HSE06 predicts that Ga4As2O9 (Pbam, No. 55) has a calculated Eg^dir of 4.90 eV and a calculated band gap with SOC of 4.89 eV.